{"compound": "MoS2", "system": "S PKA, 2H polytype, bonded to 3 Mo, 150-atom cell at 0 K, at r2SCAN+rVV10's lattice, kicked about 3° off [000-1], 128° from pointing at a bonded neighbour, on a line that passes 0.2 Å from the Mo atom 4.7 Å ahead, one trajectory after a recoil of 8.29 eV", "method": "r2SCAN molecular dynamics", "time of maximum E_pot [fs]": 124.3, "displacement of the primary knock-on atom from its lattice site at maximum potential energy [angstrom]": 1.96, "minimum Mo–Mo distance reached in the cell [angstrom]": 3.02, "closest approach between any molybdenum atom and any sulfur atom in the cell [angstrom]": 2.23, "minimum S–S distance reached in the cell [angstrom]": 1.89}
{"compound": "C", "space_group": "Fd-3m, no. 227", "system": "C PKA, bonded to 4 C, 184-atom cell at 0 K, kicked about 3° off [-1-1-1], 69° from pointing at a bonded neighbour, on a line that passes 0.2 Å from the C atom 4.6 Å ahead, one trajectory after a recoil of 32.6 eV", "method": "r2SCAN molecular dynamics", "time of maximum E_pot [fs]": 25.3, "displacement of the primary knock-on atom from its lattice site at maximum potential energy [angstrom]": 2.68, "minimum C–C distance reached in the cell [angstrom]": 1.23}
{"compound": "MgO", "space_group": "Fm-3m, no. 225", "system": "O PKA, bonded to 6 Mg, 184-atom cell at 0 K, kicked about 3° off [211], 33° from pointing at a bonded neighbour, on a line that passes 1.1 Å from the Mg atom 1.8 Å ahead, one trajectory after a recoil of 74 eV", "method": "r2SCAN molecular dynamics", "remark": "the pseudopotentials are a few % off in the closest collision", "time of maximum E_pot [fs]": 54.3, "displacement of the primary knock-on atom from its lattice site at maximum potential energy [angstrom]": 5.45, "minimum Mg–Mg distance reached in the cell [angstrom]": 1.31, "closest approach between any magnesium atom and any oxygen atom in the cell [angstrom]": 1.08, "minimum O–O distance reached in the cell [angstrom]": 1.33}
{"compound": "Si3N4", "system": "recoiling Si atom, β-Si3N4 structure, bonded to 4 N, 182-atom cell at 0 K, kicked about 3° off the line of one of its bonds, away from that neighbour, 68° from pointing at a bonded neighbour, 87° from the c axis, on a line that passes 1.4 Å from the N atom 4.8 Å ahead, one trajectory after a recoil of 39.1 eV", "method": "r2SCAN molecular dynamics", "time of maximum E_pot [fs]": 73.2, "displacement of the primary knock-on atom from its lattice site at maximum potential energy [angstrom]": 5.21, "minimum N–N distance reached in the cell [angstrom]": 2.36, "closest approach between any nitrogen atom and any silicon atom in the cell [angstrom]": 1.45, "minimum Si–Si distance reached in the cell [angstrom]": 1.97}
{"compound": "Ge", "space_group": "Fd-3m, no. 227", "system": "Ge PKA, bonded to 4 Ge, 144-atom cell at 0 K, kicked along [-1 -0.48 0.9], 16° from pointing at a bonded neighbour, on a line that passes 0.7 Å from the Ge atom 2.4 Å ahead, one trajectory after a recoil of 13.1 eV", "method": "r2SCAN molecular dynamics", "time of maximum E_pot [fs]": 179.3, "displacement of the primary knock-on atom from its lattice site at maximum potential energy [angstrom]": 1.78, "minimum Ge–Ge distance reached in the cell [angstrom]": 1.75}
{"compound": "SiC", "space_group": "F-43m, no. 216", "system": "C PKA, bonded to 4 Si, 184-atom cell at 0 K, kicked about 3° off [110], 33° from pointing at a bonded neighbour, on a line that passes 0.2 Å from the C atom 3.1 Å ahead, one trajectory after a recoil of 24.8 eV", "method": "r2SCAN molecular dynamics", "time of maximum E_pot [fs]": 44.7, "displacement of the primary knock-on atom from its lattice site at maximum potential energy [angstrom]": 3.94, "minimum C–C distance reached in the cell [angstrom]": 1.16, "closest approach between any carbon atom and any silicon atom in the cell [angstrom]": 1.32, "minimum Si–Si distance reached in the cell [angstrom]": 2.05}
{"compound": "AlN", "space_group": "P6_3mc, no. 186", "system": "Al PKA, wurtzite structure, bonded to 4 N, 192-atom cell at 0 K, kicked along [-0.7 1 -0.3 0.12], 50° from pointing at a bonded neighbour, on a line that passes 0.8 Å from the Al atom 3.0 Å ahead, one trajectory after a recoil of 39.1 eV", "method": "r2SCAN molecular dynamics", "time of maximum E_pot [fs]": 64.2, "displacement of the primary knock-on atom from its lattice site at maximum potential energy [angstrom]": 3.55, "minimum Al–Al distance reached in the cell [angstrom]": 1.63, "closest approach between any aluminum atom and any nitrogen atom in the cell [angstrom]": 1.43, "minimum N–N distance reached in the cell [angstrom]": 2.23}
{"compound": "Al2O3", "system": "O PKA, corundum structure, bonded to 4 Al, 190-atom cell at 0 K, kicked about 3° off [10-10], 39° from pointing at a bonded neighbour, on a line that passes 0.2 Å from the O atom 2.9 Å ahead, one trajectory after a recoil of 56.3 eV", "method": "r2SCAN molecular dynamics", "time of maximum E_pot [fs]": 51.7, "displacement of the primary knock-on atom from its lattice site at maximum potential energy [angstrom]": 4.32, "minimum Al–Al distance reached in the cell [angstrom]": 2.32, "closest approach between any aluminum atom and any oxygen atom in the cell [angstrom]": 1.29, "minimum O–O distance reached in the cell [angstrom]": 1.02}
{"compound": "ordered Si0.5Ge0.5", "space_group": "F-43m, no. 216", "system": "Ge PKA, bonded to 4 Si, 144-atom cell at 0 K, kicked along [-0.08 -1 -0.75], 33° from pointing at a bonded neighbour, on a line that passes 0.6 Å from the Ge atom 3.9 Å ahead, one trajectory after a recoil of 17.2 eV", "method": "r2SCAN molecular dynamics", "time of maximum E_pot [fs]": 111.1, "displacement of the primary knock-on atom from its lattice site at maximum potential energy [angstrom]": 2.88, "minimum Ge–Ge distance reached in the cell [angstrom]": 2.02, "closest approach between any germanium atom and any silicon atom in the cell [angstrom]": 1.87, "minimum Si–Si distance reached in the cell [angstrom]": 2.11}